Calculated properties

We ran r2SCAN on r2SCAN+rVV10 geometries on a Si atom (bonded to 3 H and N) of intact adsorbed SiH3(NiPr2) on bare Si(100) p(2×2) surface with tilted dimers (adsorbed at a surface density of 0.85 × 10¹⁴ per cm²) (remark: at best metastable, as a reacted form is lower) and found that its ground-state Bader charge of Si is 2.70 e, its Bader charge on core-ionised Si, counting the hole's positive charge is 1.90 e and its adsorbate Bader electron gain in the core-hole state (overstates charge transfer) is 0.31.

When the Al–S complex (AlSi–SO) in alpha-quartz silicon(IV) oxide (space group No. 154) (q = -1) is calculated with r²SCAN, the Bader charge on a single Si atom at 3.4 Å from the defect centre is 3.22 e, the Bader charge on a single O atom at 3.5 Å from the defect centre is -1.62 e, the Bader charge on a single Si atom at 3.7 Å from the defect centre is 3.22 e, the Bader charge on a single O atom at 3.7 Å from the defect centre is -1.62 e, the q_Bader(O) averaged over 2 atoms 3.8 Å from the defect center is -1.62 e and the Bader charge on a single O atom at 3.9 Å from the defect centre is -1.62 e.

When a Si atom (bonded to 3 Cl and Si) of intact adsorbed Si2Cl6 on amorphous Si3N4 with 4.3 NH2 and 4.3 NH per nm² (coverage 0.86 per nm²) is calculated with r2SCAN on r2SCAN+rVV10 geometries (remark: one small patch, and a learned potential made the glass; the surface is metastable, as it has a lower form), the ground-state Bader charge of Si is 2.02 e, the Bader charge on core-ionised Si, counting the hole's positive charge is 1.36 e and the adsorbate Bader electron gain in the core-hole state (overstates charge transfer) is 0.13.

When a surface Si atom (bonded to 3 Co and 2 Si, and to Cl of the adsorbate; level with the adsorbate-free surface's top heavy atom) beside reacted GeCl4 (split into Cl3Ge (on Co and Si) and Cl (on Co and Si)) on bare CoSi2(111), ending in a Si-Co-Si trilayer (coverage 0.91 per nm²) is calculated with r2SCAN on r2SCAN+rVV10 geometries (remark: other products may be lower), the ground-state Bader charge of Si is 0.90 e and the Bader charge on core-ionised Si, counting the hole's positive charge is -0.04 e.